Simulation summary

CaCu2S2 (P-3m1) / HSE06 / average electron effective mass: 0.22 m_0